| crystal | case | functional | remark | E<sub>B</sub>(Hf 4f7/2) (adsorbate-free surface E<sub>vac</sub> = 0, calibrated to one experimental line) [eV] |
|---|---|---|---|---|
| amorphous SiO2 with 4.1 OH per nm² | Hf atom (in C3H8HfN; bonded to N, and to 4 O of the surface) of the adsorbed product of the step O-H* + (O)2Hf(NEtMe)2* → (O)3Hf(NEtMe)* + HNEtMe (earlier: Hf(NEtMe)4 binds at O-H and loses NEtMe as HNEtMe, then the grafted group loses NEtMe as HNEtMe to another O-H), coverage 0.69 per nm² | PBEsol ΔSCF on r2SCAN+rVV10 geometries | its lab check passed, but had no case like this; one small patch, and a learned potential made the glass; the surface is metastable, as it has a lower form; its calibration, in a metal, may not carry over; the product may have lower forms; less sure for a transition metal in a compound | 22.10 |
| hydroxylated monoclinic HfO<sub>2</sub>(-111) surface (2.3 terminal OH/nm², 2.3 bridging OH/nm²) | surface Hf atom (bonded to 6 O, and to N of the adsorbate; 1.7 Å below the adsorbate-free surface's top heavy atom; one of 2 alike) beside the adsorbed product of the step O-H* + Hf(NEt2)4 → O-Hf(NEt2)3* + HNEt2, adsorbate coverage of 0.76 per nm² | PBEsol ΔSCF on r2SCAN+rVV10 geometries | its lab check passed, but had no case like this; its calibration, in a metal, may not carry over; the product may have lower forms; less sure for a transition metal in a compound | 20.97 |